transition-state theory on optB88-vdW//r²SCAN+rVV10 predicts that the reaction [C4H7O2]* + HfCl4 → Cl* + [C4H7O2]HfCl3* at a full inhibitor layer of butanoic acid (bound by nPrCOOH → C4H7O2* + ½ H2; 6.1 per nm²) on bare Cu(111) (1.48 nm² cell, gas at 10 Pa) (remark: not checked against measurements; from a constrained structure, not a true saddle; the top may be a constrained point on the way into the layer; with estimated vibrations) has a k_B T² d ln k/dT for the reaction from the adsorbed state at 250 °C of 1.80 eV, a log10(k/s⁻¹) from the adsorbed state at 250 °C of -4.6, a log10(k_−1/s⁻¹) for the reverse step at 250 °C of 2.3 and a log10 of the one-way (forward) rate per site in s⁻¹ at 250 °C, with no reverse reaction of -13.2.